1. Ge4 Nb2 Ta1 Zr3 (space group P2/m, #10): LAK near-Fermi-level density of states (DOS, window half-width ≈ 0.4 eV) 0.337 states/eV per atom
2. Ba3 Na1 O9 Ta2 (space group P3̄m1, #164), neutral barium vacancy (site 1 of 2), supercell of 30 atoms: r²SCAN (remark: doubtful: a reported test of magnetic order or of stability may not show what is said of it) near-Fermi-level density of states (DOS, window half-width ≈ 0.4 eV) 0.575 states/eV per atom
3. Al5 Ga1 Sb6 (space group R3, #146), mercury atom occupying a gallium lattice site, 1 in every 4 substituted: optB88-vdW (remark: doubtful: it includes the strain energy of another functional's geometry) ΔE_sub 1.1 eV
4. Ta1 Te6 Zr2 (space group C2/m, #12), sheet, 1L nanosheet: MS1 calculated E_gap 0.0 eV
5. PtPd6Ag (space group P4/mmm), Fe substituting for Pt, 1 in 4: PET-OMat-S (machine-learned potential) ΔE_sub -0.5 eV
6. C4 Hf3 Zr1 (space group P4/mmm, #123), neutral carbon vacancy (next to 5 Hf and 1 Zr), 32-atom supercell, referenced to the pure elements: r²SCAN E_f 1.7 eV
7. Sc2Pd2Ga (space group Immm), (001) surface, 11.5 Å film: HISS work function Φ 2.8 eV
8. Nb1 W1, (111) film, thickness of about 7 Å, with substitution of the outermost Nb by Mo: r²SCAN work function Φ 4.2 eV
9. Rh1 V7 (space group I4/mmm, #139), molybdenum atom occupying a vanadium lattice site (next to 1 Rh and 13 V), 1 in every 28 substituted: LDA (remark: doubtful: it includes the strain energy of another functional's geometry) ΔE_sub -0.1 eV
10. As1 Ga2 N1 (space group R3m, #160), (112̄0) surface, 7.2 Å thin film: PBEsol ionisation energy 4.9 eV
11. C6 Nb2 Sc3 Ta1 (space group C2/m, #12): PBEsol near-Fermi-level density of states (DOS, window half-width ≈ 0.4 eV) 0.168 states/eV per atom, G_H 176.0 GPa, Hill Young's modulus E_H 424.9 GPa, Poisson's ratio (Voigt–Reuss–Hill average) 0.207, polycrystalline longitudinal elastic wave velocity v_l 8.294 km s⁻¹, speed of sound (shear waves, polycrystal) 5.040 km s⁻¹
12. Ag2 Au9 Cu1 (space group Cmmm, #65): PET-OMat-S (machine-learned potential) volume per atom 17 Å³/atom
13. Mg2 Ni1 O4 Zn1 (space group Cmmm, #65): HSE06 (remark: not the ground state) formation energy -2.1 eV per atom
14. Bi1 Br1 Mg1 S2 (space group C2/m, #12), (100) surface, 18.9 Å thin film: rMS-RPBEl EA 3.7 eV
15. Cr1 Mg1 O3 (space group R3̄, #148), (0001) surface, 9.1 Å thin film: HSEsol (remark: doubtful) EA 7.3 eV
16. chromium selenide bromide (space group Pmmn, #59), sheet, 1L nanosheet: r²SCAN+rVV10 maximum site-projected spin moment 3.024 Bohr magnetons, orbital magnetic moment of the most magnetic element 0.002 Bohr magnetons